Task: estimate the r2SCAN+rVV10 result for the reaction O-H* + MoCl5 → O-MoCl4* + HCl on Si(100)(2×1) saturated with one OH/H pair per dimer (all OH on one side of the row) (1.18 nm² supercell) (remark: this method missed its lab check on barriers; a lower, reacted state exists; includes a surface proton's move; other bonds change too).
Answer: energy barrier with respect to the adsorbed state 0.78 eV

Task: estimate the RPBE//r2SCAN+rVV10 result for the reaction N-H* + MoF6 → N-MoF5* + HF on θ-TaN(0001), with a full layer of NH in the places of the next N (0.89 nm² supercell) (remark: r2SCAN+rVV10 missed its lab check on barriers; includes a rearrangement of the surface; its electronic state is in doubt).
Answer: energy barrier with respect to the adsorbed state 2.23 eV

Task: estimate the optB88-vdW//r2SCAN+rVV10 result for the reaction O-H* + MoO2(acac)2 → O-MoO2(acac)* + Hacac (MoO2(acac)2 = bis(acetylacetonato)dioxomolybdenum) at a full inhibitor layer of acetylacetone (enol) (bound by Hacac + OH* → C5H7O2* + H2O; 3.6 per nm²) on amorphous Al2O3 surface bearing 7.2 OH groups per nm² (1.11 nm² supercell) (remark: not checked against measurements; crowded by its periodic images; one patch of a glass that a learned potential made; the slab has a lower form).
Answer: energy barrier with respect to the adsorbed state 2.37 eV

Task: estimate the optB88-vdW//r2SCAN+rVV10 result for the reaction Ru(EtCp)* + H2 → RuH(EtCp)* + H* (with that H on an atom that held the fragment) on amorphous MoO3 with 4.1 OH per nm² (a model of molybdenum's native oxide), carrying the product of O-H* + Ru(EtCp)(NC4H4) → O-Ru(EtCp)* + pyrrole (1.46 nm² supercell) (remark: not checked against measurements; from a constrained structure, not a true saddle; one patch of a glass that a learned potential made; the precursor's own reaction is doubtful).
Answer: energy barrier with respect to the adsorbed state 0.81 eV and TS energy relative to separated reactants 0.67 eV

Q: What does ωB97M-V//r2SCAN+rVV10 give for the reaction Ru(cymene)(chd·H)* + H2 → Ru(chd·H)(H2)* + cymene (with the co-reactant's H-H bond parted) on amorphous Ta2O5 surface with 4.7 OH per nm², after Ru(cymene)(chd) adsorption via H transfer from O-H* to chd, giving O-Ru(cymene)(chd·H)* (1.27 nm² supercell) (remark: not checked against measurements; a lower path may exist; an approximate top, which may be no true saddle; an unconfirmed saddle; one patch of a glass that a learned potential made; the slab has a lower form)?
A: The energy barrier with respect to the adsorbed state is 1.36 eV and the TS energy relative to separated reactants is 1.20 eV.

Task: estimate the r2SCAN+rVV10 result for the reaction Cu(dmap)2 → Cu(dmap)* + dmap* (Cu(dmap)2 = bis(1-dimethylamino-2-propoxo)copper) at a full inhibitor layer of aniline (bound by aniline → C6H6N* + ½ H2; 4.5 per nm²) on TiN(100) (clean surface) (1.78 nm² supercell) (remark: not checked against measurements; a surface atom is drawn up, over an unknown barrier; from a constrained structure, not a true saddle; its electronic state is in doubt).
Answer: energy barrier with respect to the adsorbed state 4.65 eV

Q: What does optB88-vdW//r2SCAN+rVV10 give for the reaction Si2H6 → SiH2(SiH3)* + H* on Ge(100)-2×1:H, with a single H on every dimer atom (1.28 nm² supercell) (remark: r2SCAN+rVV10 missed its lab check on barriers)?
A: The energy barrier with respect to the adsorbed state is 1.68 eV and the TS energy relative to separated reactants is 1.22 eV.

Q: What does rev-vdW-DF2//r2SCAN+rVV10 give for the reaction Ru(C5H5)* + H2 → RuH* + CpH on O-Ru(C5H5)*-bearing amorphous TiO2 (4.1 OH per nm²) from O-H* + Ru(C5H5)2 → O-Ru(C5H5)* + C5H6 (1.46 nm² supercell) (remark: not checked against measurements; a higher saddle may lie on the way; includes a rearrangement of the surface; one patch of a glass that a learned potential made; the adsorbed and transition states count from slightly different forms of the surface; the reference surface relaxed to a lower form)?
A: The energy barrier with respect to the adsorbed state is 1.27 eV.

Q: What does HSE06-D3(BJ)//r2SCAN+rVV10 give for the reaction Mo(PhEt)2 → Mo(PhEt)* + PhEt (Mo(PhEt)2 = bis(ethylbenzene)molybdenum) on amorphous HfO2 surface bearing 6.7 OH groups per nm² (1.19 nm² supercell) (remark: r2SCAN+rVV10 missed its lab check on barriers; a lower path may exist; an approximate top, which may be no true saddle; crowded by its periodic images; its electronic state is in doubt; one patch of a glass that a learned potential made; the saddle covers only part of the step)?
A: The energy barrier with respect to the adsorbed state is 2.17 eV and the TS energy relative to separated reactants is 0.52 eV.

Task: estimate the HSE06-D3(BJ)//r2SCAN+rVV10 result for the reaction WCl4* + H2 → WHCl3* + HCl on Cu2O(100) with 5.6 bridging OH per nm² (a model of copper's native oxide), carrying the product of O-H* + WCl5 → O-WCl4* + HCl (1.43 nm² cell) (remark: not checked against measurements).
Answer: energy barrier with respect to the adsorbed state 1.15 eV, TS energy relative to separated reactants 1.20 eV, ΔE_r for forming the adsorbed products from the non-interacting reactants 0.66 eV, reaction energy from the separated reactants to the separated products 1.08 eV and desorption energy of the gaseous by-product 0.41 eV

Task: estimate the optB88-vdW//r2SCAN+rVV10 result for the reaction HfCp2Me2 → HfC6H8* + C5H5* + CH3* (in which further bonds part too; HfCp2Me2 = bis(cyclopentadienyl)dimethylhafnium) on pristine Mo(110) (1.12 nm² supercell) (remark: r2SCAN+rVV10 missed its lab check on barriers; a higher saddle may lie on the way; other bonds change too; the adsorbed molecule has a nearly broken bond; the saddle covers only part of the step).
Answer: energy barrier with respect to the adsorbed state 0.17 eV

Q: What does HSE06-D3(BJ)//r2SCAN+rVV10 give for the reaction Ru(tmm)(CO)3 → Ru(tmm)(CO)2* + CO (Ru(tmm)(CO)3 = tricarbonyl(trimethylenemethane)ruthenium) on hydroxylated rutile SnO2(110) with terminal and bridging OH at 4.7 and 4.7 per nm² respectively (1.29 nm² supercell) (remark: r2SCAN+rVV10 missed its lab check on barriers; sensitive to the slab's thickness)?
A: The energy barrier with respect to the adsorbed state is 1.67 eV and the TS energy relative to separated reactants is 1.06 eV.

Task: estimate the r2SCAN+rVV10 result for the reaction Hf(MeCp)2Me2 → C14H19Hf* + H* (by C-H scission; Hf(MeCp)2Me2 = dimethylbis(methylcyclopentadienyl)hafnium) at a full inhibitor layer of acetic acid (bound by AcOH → C2H3O2* + ½ H2; 7.4 per nm²), less one molecule per cell, on pristine W(110) (1.48 nm² supercell) (remark: not checked against measurements; its electronic state is in doubt).
Answer: energy barrier with respect to the adsorbed state 2.67 eV

Q: What does ωB97M-V//r2SCAN+rVV10 give for the reaction Ru(cymene)(chd·H)* + H2 → RuH(cymene)(chd·H)* + H* (with that H on an atom that held the fragment) on hydroxylated monoclinic ZrO2(-111), with 4.5 bridging OH per nm², carrying the product of O-H* + Ru(cymene)(chd) → O-Ru(cymene)(chd·H)* (1.33 nm² supercell) (remark: not checked against measurements; a lower path may exist)?
A: The energy barrier with respect to the adsorbed state is 1.08 eV and the TS energy relative to separated reactants is 0.92 eV.

Q: What does rev-vdW-DF2//r2SCAN+rVV10 give for the reaction MoCl5 → MoCl4* + Cl* (opening one of the surface's Si-Ge bonds) on (2×1)-reconstructed Si0.5Ge0.5(100) with each dimer atom capped by one H (1.22 nm² supercell) (remark: r2SCAN+rVV10 missed its lab check on barriers; a higher saddle may lie on the way; its electronic state is in doubt; one random arrangement of the alloy; other bonds change too)?
A: The energy barrier with respect to the adsorbed state is 1.00 eV and the TS energy relative to separated reactants is 0.20 eV.

Task: estimate the r2SCAN+rVV10 result for the reaction C11H19O2* + H2O → Hthd + OH* at a full inhibitor layer of 2,2,6,6-tetramethyl-3,5-heptanedione (enol) (bound by Hthd → C11H19O2* + ½ H2; 1.9 per nm²) on bare Ru(0001) (1.57 nm² cell) (remark: this method missed its lab check on layers' densities and losses; the reference surface relaxed to a lower form).
Answer: energy barrier with respect to the adsorbed state 0.54 eV, TS energy relative to separated reactants -0.84 eV, ΔE_r for forming the adsorbed products from the non-interacting reactants -0.90 eV, reaction energy from the separated reactants to the separated products 0.75 eV and desorption energy of the gaseous by-product 1.65 eV

Q: What does rev-vdW-DF2//r2SCAN+rVV10 give for the reaction N-H* + HfCp(NMe2)3 → N-Hf(NMe2)3* + CpH (HfCp(NMe2)3 = (cyclopentadienyl)tris(dimethylamido)hafnium) on NH2-terminated α-cristobalite SiO2(101) (4.9 NH2/nm²) (1.63 nm² supercell) (remark: r2SCAN+rVV10 missed its lab check on barriers; a higher saddle may lie on the way; a lower path may exist; the slab has a lower form; the surface is metastable, as it has a lower form)?
A: The energy barrier with respect to the adsorbed state is 1.64 eV and the TS energy relative to separated reactants is 0.88 eV.

Q: What does optB88-vdW//r2SCAN+rVV10 give for the reaction MoO2Cl* + H2 → MoHO2* + HCl on wurtzite CoO(0001) with 5.7 bridging OH per nm² (a model of cobalt's native oxide), carrying the product of MoO2Cl2 → MoO2Cl* + Cl* (1.40 nm² supercell) (remark: not checked against measurements; this method nearly closes the oxide's gap)?
A: The energy barrier with respect to the adsorbed state is 1.33 eV, the TS energy relative to separated reactants is 1.25 eV, the ΔE_r for forming the adsorbed products from the non-interacting reactants is 1.11 eV, the reaction energy from the separated reactants to the separated products is 1.33 eV and the desorption energy of the gaseous by-product is 0.22 eV.

Q: What does rev-vdW-DF2//r2SCAN+rVV10 give for the reaction O-H* + Hf(MeCp)2Me(OMe) → O-Hf(MeCp)2Me* + MeOH (Hf(MeCp)2Me(OMe) = methoxo(methyl)bis(methylcyclopentadienyl)hafnium) on 4H-SiC(0001) surface with one OH group bonded to each topmost Si (0.98 nm² supercell) (remark: r2SCAN+rVV10 missed its lab check on barriers; on the hexagonally stacked one of this polytype's two terraces)?
A: The energy barrier with respect to the adsorbed state is 1.64 eV and the TS energy relative to separated reactants is 0.95 eV.

Task: estimate the optB88-vdW//r2SCAN+rVV10 result for the reaction MoH(C5H5)2* + H2 → MoH2(C5H5)2* + H* (with that H on an atom that held the fragment, and then MoC10H12 leaves to the gas) on β-Si3N4(0001) with 6.0 OH and 6.0 NH per nm², carrying the product of O-H* + MoCp2H2 → O-MoH(C5H5)2* + H2 (1.50 nm² supercell) (remark: not checked against measurements; the slab has a lower form).
Answer: energy barrier with respect to the adsorbed state 1.38 eV, TS energy relative to separated reactants 1.27 eV, ΔE_r for forming the adsorbed products from the non-interacting reactants -0.21 eV, reaction energy from the separated reactants to the separated products 0.80 eV and desorption energy of the gaseous by-product 1.02 eV

Task: estimate the r2SCAN+rVV10 result for the reaction [C4H9S]* + Hf(NMe2)4 → NMe2* + [C4H9S]Hf(NMe2)3 (Hf(NMe2)4 = tetrakis(dimethylamido)hafnium) at a full inhibitor layer of butanethiol (bound by BuSH → C4H9S* + H*; 4.4 per nm²) on bare NiSi(010), in the setting Pnma, whose b is the shortest axis (1.13 nm² cell) (remark: not checked against measurements; crowded by its periodic images; from a constrained structure, not a true saddle; the slab has a lower form).
Answer: energy barrier with respect to the adsorbed state 4.11 eV

Task: estimate the r2SCAN+rVV10 result for the reaction Mo(PhEt)2 → Mo(PhEt)* + PhEt (Mo(PhEt)2 = bis(ethylbenzene)molybdenum) on amorphous WO3 surface bearing 4.1 OH groups per square nanometer, a model of the native oxide on W metal (1.46 nm² supercell) (remark: this method missed its lab check on barriers; a lower path may exist; an electron probably moves on adsorption; from a constrained structure, not a true saddle; its electronic state is in doubt; one patch of a glass that a learned potential made; the adsorbed molecule is an ion).
Answer: energy barrier with respect to the adsorbed state 1.07 eV

Task: estimate the RPBE//r2SCAN+rVV10 result for the reaction HfCp(NMe2)3 → Hf(NMe2)3* + C5H5* (HfCp(NMe2)3 = (cyclopentadienyl)tris(dimethylamido)hafnium) on pristine Ir(111) (1.02 nm² supercell) (remark: r2SCAN+rVV10 missed its lab check on barriers; crowded by its periodic images; the adsorbed molecule has a nearly broken bond).
Answer: energy barrier with respect to the adsorbed state 1.41 eV

Q: What does optB88-vdW//r2SCAN+rVV10 give for the reaction C5H4N* + H2O → pyridine + OH* at a full inhibitor layer of pyridine (bound by pyridine → C5H4N* + ½ H2; 4.2 per nm²) on pristine Pt(111) (1.67 nm² supercell) (remark: r2SCAN+rVV10 missed its lab check on layers' densities and losses)?
A: The energy barrier with respect to the adsorbed state is 1.70 eV, the TS energy relative to separated reactants is 1.42 eV, the ΔE_r for forming the adsorbed products from the non-interacting reactants is 0.84 eV, the reaction energy from the separated reactants to the separated products is 1.45 eV and the desorption energy of the gaseous by-product is 0.61 eV.